DFT results

Hf5Ge3N (P63/mcm), (10-11) surface; r2SCAN; surface energy 2.0 J/m2
PtZnGe (Pnma), (201) surface; r2SCAN; surface energy 0.8 J/m2
Hf3Ir (I-42m), (112) surface; r2SCAN; surface energy 2.0 J/m2
Bi2TeS2 (R3m), (11-20) surface; r2SCAN+rVV10; surface energy 0.6 J/m2
orthorhombic ZnCu$_{2}$SiTeS$_{3}$ (#31), (110) surface plane; r2SCAN; surface energy 0.2 J/m2
chalcopyrite SnBeP$_{2}$, (111) surface plane; r2SCAN (remark: may be polar); surface energy 1.1 J/m2
paraelectric Sn$_{2}$P$_{2}$S$_{6}$, (001) surface plane; r2SCAN+rVV10; surface energy 0.3 J/m2
cubic FeMn$_{2}$Ge (#216), (100) surface plane; r2SCAN; surface energy 1.6 J/m2
orthorhombic Co$_{2}$Ge (#62), (001) surface plane; r2SCAN; surface energy 1.5 J/m2
tetragonal Zn$_{2}$CdMgS$_{4}$ (#121), (102) surface plane; r2SCAN+rVV10; surface energy 0.7 J/m2
Sr2Ga (Pnma), (102) surface; r2SCAN+rVV10; surface energy 0.6 J/m2
rhombohedral Co$_{8}$Zr$_{3}$Mg (#160), (0001) surface plane; r2SCAN; surface energy 2.1 J/m2